Calculated properties

| crystal | space group | system | method | remark | result |
|---|---|---|---|---|---|
| zinc oxide | - | Ag_Zn-N_O associate, charge +2, spin 1, about Cs symmetry, nucleus: O with 4 Zn at 1.91 to 2.06 Å, 4.68 Å from the atom with the most spin | r²SCAN on HSE06 geometries | the sign means little, as η is near 1 | eQV_zz/h at the ¹⁷O nucleus 1.27 MHz |
| α-arsenic tritelluride | C2/m, monoclinic | Ag_As, 4i site, CN = 6 (Te), mean d = 2.87 Å | DD-RSH-CAM | this charge state isn't settled | shortest Ag–Te bond length, q = 0 2.76 Å; off-center displacement of Ag (charge state 0) 0.15 Å; shortest Ag–Te bond length, q = -1 2.73 Å; off-center displacement of Ag (charge state -1) 0.27 Å; shortest Ag–Te bond length, q = -2 2.84 Å; off-center displacement of Ag (charge state -2) 0.14 Å |
| amorphous 2:1:2 indium-gallium-zinc oxide | - | In atom (bonded to 5 O; 3.67 Å from the defect) at interstitial H (charge +1; as a hydroxyl; nearest metals Zn at 2.5 Å, Zn at 2.5 Å, Ga at 2.5 Å, In at 2.7 Å and In at 3.2 Å) | r2SCAN | not checked against measurements; a learned potential made the glass; without the cell's charged background, about 0.2 eV higher per unit of positive charge; with the core hole its sign may differ | initial-state In 1s core-level shift (CLS) from the mean In binding energy in the defect-free film -0.23 eV; initial-state In 1s core-level shift (CLS) from the same atom's binding energy in the pristine structure -0.02 eV |
| diamond-cubic Ge | Fd-3m | Ga on Ge's site next to interstitial F, at the measured lattice, charge 0, C1 but nearly Cs symmetry | r2SCAN | - | F-Ge bond distance at the defect in the 64-site cell with one k-point 1.862 Å; net μ_spin 0 Bohr magnetons |
| gaseous SbFBr | - | name: bromofluoroantimony | binary-encounter-Bethe (BEB) theory on G0W0 levels//ωB97X-D3(BJ) | not checked against measurements | total ionisation cross section σ_ion for 70 eV electrons 9.60 Å²; total ionisation cross section σ_ion for 100 eV electrons 9.14 Å²; total ionisation cross section σ_ion for 200 eV electrons 7.08 Å²; total ionisation cross section σ_ion for 500 eV electrons 4.10 Å²; total ionisation cross section σ_ion for 1000 eV electrons 2.47 Å² |
| amorphous 1:4:1 indium-gallium-zinc oxide | - | In atom (neighbours O at 2.08, 2.12, 2.29 and 2.33 Å; nearest metal Ga at 3.09 Å; 3.02 Å from the defect) with the most spin in its sphere at an O vacancy holding one H (charge 0; as H on metal; the missing O was bonded to 1 In and 2 Ga; nearest metals Ga at 1.7 Å, Ga at 2.1 Å, In at 3.0 Å, Ga at 3.2 Å and Ga at 3.3 Å) | HSE06 on r²SCAN geometries | not checked against measurements; a learned potential made the glass; it may ionize in a larger cell; this method's Ga and In couplings were 30 to 70% too small in two measured radicals; the isotropic part lacks core polarization; this form is never the stable one in HSE06 | ¹¹⁵In isotropic hyperfine coupling constant 7671 MHz; smallest-magnitude principal value of the ¹¹⁵In hyperfine tensor 7587 MHz; ¹¹⁵In hyperfine coupling tensor principal component (intermediate in magnitude) 7593 MHz; largest-magnitude eigenvalue of the In-115 hyperfine matrix 7833 MHz |
| vacant oxygen site near the boundary between (001)-oriented SnO and its amorphous Al₂O₃ overlayer | - | 2.7 Å into the amorphous Al2O3 from interface 1, total charge 0, reaction: the O vacancy + H2 → 2 H on its cations | r²SCAN+rVV10 | one path at one site in one model; not checked against measurements | formation energy of the initial state from the neutral site and gas-phase H₂ -0.09 eV; TS energy referenced to the separated reactants, neutral site and gas-phase H₂ 0.41 eV |
| inward diffusion of F at the Rh(110) surface | - | 1.6 F atoms/nm², from its most stable site up to 2.15 Å deep to that 2.15 to 4.3 Å deep | r²SCAN+rVV10 + harmonic transition-state theory on rescaled rev-vdW-DF2 geometries and vibrations | not checked against measurements; a host atom moved far off its site | decadic logarithm of the 200 °C rate coefficient in s⁻¹ -1.8; decadic logarithm of the 300 °C rate coefficient in s⁻¹ 0.7; decadic logarithm of the 400 °C rate coefficient in s⁻¹ 2.4 |
| SiH2Cl2 adsorbed on Si(100)-(2×1), with one Br on each dimer atom | - | coverage 0.85 per nm², intact | r²SCAN+rVV10 | - | deformation energy of the surface 0.00 eV; ΔE_def of the adsorbate 0.00 eV; interaction energy of the deformed adsorbate and surface -0.27 eV; nonlocal dispersion contribution to the adsorption energy -0.18 eV; change in zero-point energy upon adsorption 0.01 eV; highest normal-mode wavenumber of the adsorbate in the harmonic approximation 2286 cm-1 |
| lone Mn adatom on stepped Mg(0001) at the B step (triangular microfacet) | - | - | PBEsol | the same calculation in r2SCAN+rVV10 missed its lab check on metal adatoms | E_ad at the lower side of the step edge (isolated-atom reference, negative = stable) -2.542 eV |
| overall deposition reaction IrH(PF₃)₄(g) + 4 N₂O(g) → Ir(s) + 4 POF₃(g) + 1/2 H₂(g) + 4 N₂(g) | - | - | RPBE//rev-vdW-DF2 | this method missed its lab check, putting depositions too far uphill | electronic reaction energy ΔE_r -10.14 eV; free energy change of the reaction at 200 °C, 1 bar of each gas -12.69 eV; free energy change of the reaction at 300 °C, 1 bar of each gas -13.16 eV; free energy change of the reaction at 400 °C, 1 bar of each gas -13.63 eV |
| zinc-blende InP | F-43m | Cu on In's site, net spin 2 μB at charge 0 and 1 μB at charge -1 | HISS + one-dimensional multiphonon theory with HSE06 coupling | from an extrapolated curve; near or past the s-wave limit, so it only shows fast capture; such values missed their lab check badly, and real capture can be far faster | direct nonradiative multiphonon hole capture cross section at T = 300 K, initial charge state -1 5.9e-14 cm² |
| zinc-blende GeSi | F4̄3m, cubic | Y_Si, an ordered alloy, charge 0, spin 1/2, about Cs symmetry, nucleus: Ge with 4 Si at 2.40 to 2.42 Å, 3.24 Å from the atom with the most spin | HSE06 | sensitive to the k-mesh; rough, as it's sensitive to the k-mesh; the isotropic part lacks core polarization | isotropic ⁷³Ge hyperfine constant -12.4 MHz; ⁷³Ge axial hyperfine parameter b (defined by A∥ = a + 2b) -1.02 MHz |
| amorphous SiO₂ surface with 1.4 free OH/nm² | - | etch step (*O)2Si(OH)2 + H2O(g) + H2O(g) → (*O)Si(OH)3 + *OH + H2O(g) (H2O breaking the Si-O back bond, with a second H2O as the proton's relay; once the site has reacted with 1 H2O), initial d(Si-O) = 1.61, 1.62, 1.63, 1.63 Å at the reacting Si, 1.63 Å bond broken, cell area 1.45 nm² | HSE06-D3(BJ)//r²SCAN+rVV10 | r2SCAN+rVV10 missed its lab check on barriers; a better way to the gas may need less; one patch of a glass that a learned potential made; one site of one small amorphous model; the barrier may be largely the molecule's release from another site; the surface is metastable, as it has a lower form | overall activation barrier including desorption (largest uphill energy difference from any state to a later one) 1.13 eV |
| alpha-Al2O3 | R-3c | Ga on Al's site next to interstitial Cu, charge 0, spin 1/2, about C3 symmetry, nucleus: Cu with 1 Ga at 2.10 Å, 6 O at 2.12 to 2.17 Å and 1 Al at 2.28 Å, part of the defect, 2.1 Å from the atom with the most spin | PBEsol on HSE06 geometries | this charge is never the stable one | Voronoi atomic spin population ρ 0.163 electrons |
| amorphous indium zinc oxide with an atomic In:Zn ratio of 2:1 | - | In atom (with a share of the trapped electrons; neighbours O at 2.08, 2.10, 2.17 and 2.27 Å; nearest metal In at 2.77 Å; 3.09 Å from the defect) at interstitial H (charge -1; as a hydroxyl; nearest metals Zn at 2.4 Å, Zn at 2.5 Å, In at 2.7 Å, In at 2.8 Å and In at 3.0 Å) | r2SCAN | not checked against measurements; a learned potential made the glass; metals trap two of the electrons, and in HSE06 such forms are almost never as stable as charge +1; includes a lasting rearrangement of the glass; without the cell's charged background, about 0.2 eV higher per unit of positive charge; with the core hole its sign may differ | initial-state In 1s core-level shift (CLS) from the mean In binding energy in the defect-free film 0.09 eV; initial-state In 1s core-level shift (CLS) from the same atom's binding energy in the pristine structure 0.66 eV |
| transition state for the gas-phase protolysis reaction Ta(CH₃O)₂Cl₃ + CH₃OH → Ta(CH₃O)₃Cl₂ + HCl | - | singlet PES | ωB97X-D3(BJ) | - | magnitude of ν_imag 241 cm-1; q_Hirshfeld (first reactant fragment) 0.00 e |
| Ge adatom on Ru(101̄0) | - | - | transition-state theory on r²SCAN+rVV10 with PBEsol's prefactor | this method missed its lab check on barriers; the slab's magnetism may be an artefact | hopping rate per path in the second easiest direction at 25 °C 2.4e-08 s⁻¹; hopping rate per path in the second easiest direction at 100 °C 0.00026 s⁻¹; hopping rate per path in the second easiest direction at 250 °C 10 s⁻¹; hopping rate per path in the second easiest direction at 400 °C 3500 s⁻¹ |
| bare (110) surface of RuAl | - | ordered monolayer of the carboxylic acid C19H38O2 (R-COOH → RCOO* + ½ H2, R = octadecyl), coverage 5.32 molecules nm⁻², 2 per surface cell | rev-vdW-DF2 | this kind of calculation missed its lab check; r2SCAN+rVV10's magnetism here may be an artefact | monolayer thickness (top atom of the uncoated surface to top atom of the molecules, excluding H) 23.2 Å |
| aluminum nitride | - | Y_Al-V_Al associate, charge -1, spin 1, about Cs symmetry, nucleus: N with 3 Al at 1.86 to 1.88 Å, with the most spin, mean of 2 alike | HSE06 | - | smallest-magnitude principal value of the ¹⁴N hyperfine tensor -1.89 MHz; ¹⁴N principal hyperfine coupling constant (middle by magnitude) -2.08 MHz; largest-magnitude principal value of the ¹⁴N hyperfine tensor 50.8 MHz; core spin-polarisation contribution to the ¹⁴N Fermi contact term -17.5 MHz |
| IrAl | Pm-3m | Ti migration by the vacancy mechanism, on Ir's site, paired with a vacancy of Ir | r2SCAN | - | net atomic charge of Ti from Bader analysis, lowest-energy state 0.92 e; magnetic moment of Ti in the lowest-energy state 1.39 Bohr magnetons; defect-induced volume change upon relaxation, lowest-energy state -1.6 Å³; minimum Ti-Al distance in the ground state 2.63 Å; minimum Ti-Ir distance in the ground state 2.96 Å |
| amorphous 3:1:1 indium-gallium-zinc oxide | - | In atom (neighbours O at 2.07, 2.08, 2.10, 2.13 and 2.23 Å; nearest metal Zn at 3.05 Å; 2.74 Å from the defect) at interstitial H (charge +1; as a hydroxyl; nearest metals In at 2.6 Å, Ga at 2.7 Å, In at 2.7 Å, In at 2.9 Å and In at 3.0 Å) | HSE06 ΔSCF on r²SCAN geometries | not checked against measurements; a learned potential made the glass; without the cell's charged background, about 0.2 eV higher per unit of positive charge | In 3d BE shift vs. mean In BE of the defect-free film 0.53 eV |
| the reaction Si2Cl6* → SiCl2SiCl3* + Cl* on Ni/Si-terminated NiSi(010) (axes b < a < c) | - | - | rev-vdW-DF2 | DFT didn't follow the whole path | length of the breaking Si-Cl bond in the transition state 2.12 Å; absolute value of the transition-state imaginary frequency, frozen slab 75 cm-1; net adsorbate charge at the transition state from Bader analysis -0.27 e; ΔE_ZPE‡ for the forward reaction -0.02 eV |
| missing O atom with Cl added, near the boundary of amorphous ZrO₂ on amorphous Al₂O₃ | - | 0.1 Å from interface 1 on the amorphous Al₂O₃ side | TASK | one site in one model; the same calculation in HSE06 missed its lab check | thermodynamic charge-state transition energy (+1/0) measured from the valence band top of amorphous ZrO₂ 4.16 eV |